Simulation summary

Within r2SCAN, C₁₄H₁₄AgClN₄O₆ in C2/c is found to have a r2SCAN-calculated gap in the absence of spin-orbit effects of 2.46 eV.

Sc₄MgCu₂Ag in R3̄m was studied in r2SCAN, where its average Sc Bader charge equals 1.40 e, its average Mg Bader charge equals 0.99 e, its average Cu Bader charge equals -2.39 e and its average Ag Bader charge equals -1.80 e.

Within r2SCAN, Ba₅PdAg₂O in Cmc2₁ is found to have a Drude plasma energy ħΩ_p of 1.54 eV, an rms band velocity at the Fermi level of 2.67 ×10⁵ m/s, a resistivity–mean free path product (ρλ) of 58.6 ×10⁻¹⁶ Ω m², a minimum plasma frequency of 1.39 eV, a Drude plasma energy (maximum over directions) of 1.71 eV and a resistivity scaling figure of merit ρλ for the best axis of 53.1 ×10⁻¹⁶ Ω m².

Within r²SCAN+rVV10, RbYPo₂ in R3̄m is found to have a volume per atom of 39.2 Å³/atom.

Within HSE06, MgFeO(PO4) in Cc is found to have a theoretical band gap of 3.57 eV.

Within r2SCAN, RaSrY₄O₈ in Pmc2₁ is found to have an average Bader volume of Ra of 24.6 Å³, an average Bader volume of Sr of 16.9 Å³, an average Bader volume of Y of 12.6 Å³ and an average Bader volume of O of 15.5 Å³.

Within r²SCAN shifted to the HSE06 gap, Sr₂CeTa₂N₆ in I4/mmm is found to have an ordinary refractive index at 589 nm of 3.79 and a n (E ∥ c, λ = 589 nm) of 3.18.

Within r2SCAN, CaAl3AmO7 in P21 is found to have an electric field gradient Vzz at Ca of -3.89 ×10²¹ V/m², a Ca quadrupolar asymmetry parameter ηQ of 0.35, a Ca quadrupolar coupling constant CQ (absolute value) of 3.83 MHz and a highest nuclear quadrupole resonance frequency of calcium of 0.811 MHz.

Within r2SCAN, MoZn₅ in Cmmm (remark: metallic, and in good metals electrons carry most of the heat) is found to have a ratio of bulk modulus to shear modulus of 1.93, a longitudinal wave speed cL of 5.13 km/s, a transverse speed of sound of 2.84 km/s, a vm of 3.17 km/s, a Debye characteristic temperature of 391 K and a theoretical minimum κL of 1.0 W/m·K.

Ag₃Zn₃Al in P6₃/m was studied in r2SCAN, where its real part of the relative permittivity at 633 nm equals -0.96 and its imaginary dielectric function ε2(633 nm) equals 16.

Within HSE06, C₆H₃F₃ in C2/c is found to have a theoretical Eg (direct) of 5.63 eV and a theoretical Eg^SOC of 5.54 eV.

Ba₆Rh₂As in C2/m was studied in r²SCAN+rVV10, where its theoretical band gap equals 0.00 eV.